{"compound": "amorphous InGaZnO4 quenched at 3 K/ps", "system": "Ga atom (bonded to 5 O; 3.39 Å from the defect) at an O vacancy holding one H (charge +1; as H on metal; the missing O was bonded to 3 In; nearest metals In at 1.9 Å, In at 2.2 Å, In at 2.3 Å, Ga at 2.9 Å and Ga at 3.5 Å)", "method": "HSE06 on r2SCAN geometries", "remark": "such values missed their lab check; a learned potential made the glass", "quadrupole coupling C_Q of ⁷¹Ga [MHz]": 9.1}